Task: estimate the HSE result for the v_Ga^0 defect in orthorhombic GaTi4C2 (Cmcm) (42-atom cell, from the pure elements) (remark: doubtful: it includes the strain energy of another functional's geometry).
Answer: formation energy 2.81 eV